Q: What does HSE06 on r2SCAN geometries give for an O atom (bonded to 2 In, 1 Ga and 1 Zn at 1.84 to 2.34 Å) in amorphous InGaZnO4 (cooled at 3 K/ps) (defect-free, quenched sample 4) (remark: such values missed their lab check; a learned potential made the glass; the sign means little, as η is near 1)?
A: The ¹⁷O quadrupolar coupling constant C_Q is -2.39 MHz.